Within RPBE on rescaled r2SCAN geometries, the W-B pair (W on Cu's site and interstitial B) in Cu (#225) (108-site supercell, 4.12 Å apart, sharing 1 host neighbour, B beside 6 Cu) (remark: not checked against measurements; the lone B has another site of nearly the same energy) is found to have an E_b (positive if bound) of 0.040 eV. The N-S pair (interstitial N and S off-centre on a vacant Al site) in Al (#225) (108-site supercell, 3.15 Å apart, sharing no host neighbours, N beside 4 Al, S beside 3 Al) was studied in RPBE on rescaled r2SCAN geometries (remark: not checked against measurements; takes r2SCAN's k-mesh correction, which is too large for this functional; may include binding to the vacancy beside S), where its E_b (positive if bound) equals 0.386 eV.